First-principles data

r²SCAN run on W6Mo5Mn (space group P-1) finished: largest spin moment within a sphere = 3.27 μB
r²SCAN run on HfCrAl4 (space group Pmma) finished: largest spin moment within a sphere = 1.90 μB